We ran transition-state theory on r2SCAN+rVV10 on the reaction O-H* + Ru(C6H6)(chd) → O-Ru(C6H6)(chd·H)* (Ru(C6H6)(chd) = (benzene)(1,3-cyclohexadiene)ruthenium) at a full inhibitor layer of acetic acid (bound by AcOH + OH* → C2H3O2* + H2O; 0.7 per nm²) on SiOCH model surface of methylated a-SiO2 (2.8 Si-CH3/nm², 1.4 OH/nm²) (1.45 nm² surface unit cell, gas-phase pressure of 10 Pa) (remark: not checked against measurements; a spectator ligand has slipped on or left its metal; from a constrained structure, not a true saddle; one patch of a glass that a learned potential made; the product can fall back, so it assumes a further step that takes 1 s; the slab may have a lower form; with estimated vibrations) and found that its log10(net TOF / s⁻¹) at 150 °C, without competing reactions is -24.9, its log10(net TOF / s⁻¹) at 250 °C, without competing reactions is -23.1 and its log10(net TOF / s⁻¹) at 350 °C, without competing reactions is -21.9.